## cubic indium germanate, ε_biax = +1.5% in the (111) plane
GLLB-SC results
conduction-band effective mass: 0.25 m0

## Ruddlesden-Popper strontium orthotitanate in I4/mmm, No. 139, +1.5% biaxial strain parallel to (001), zero out-of-plane strain
DFT (PBEsol) results
remark: doubtful
conduction-band effective mass: 0.61 m0

## Bi2CaSr2 in Cmc2_1, No. 36
TASK results
conduction-band effective mass: 0.35 m0

## NaSbV4O12 in P-1, No. 2, +3% biaxial strain parallel to (001), zero out-of-plane strain
vdW-DF-cx results
conduction-band effective mass: 2.94 m0